rev-vdW-DF2 gives Ta2TiMoS8 (space group Pmm2) (+1% biaxial strain in the (010) plane, other dimensions held) a density of electronic states g(E) within roughly 0.4 eV on either side of the Fermi level of 0.634 states/eV per atom, an energy relative to the unstrained structure of 2.568 meV/atom and a mean in-plane normal stress in the tension-positive convention of 2.312 GPa. PBEsol predicts that LaLi₂GaO₄ (space group C2/m, monoclinic) (at 10 GPa) (remark: doubtful) has a directionally averaged hole effective mass (harmonic mean) of 2.646 m0. MACE-MPA-0 (machine-learned potential) predicts that Ag₃Cd (space group P6₃/mmc, hexagonal) (-1.5% uniaxial strain along [0001]) has an energy relative to the unstrained structure of 1.253 meV/atom and a stress along the uniaxial loading direction (positive for tension) of -1.428 GPa. WC gives MgCo2O4 (space group Fd-3m) (started as I41/amd) a calculated Eg of 0.66 eV.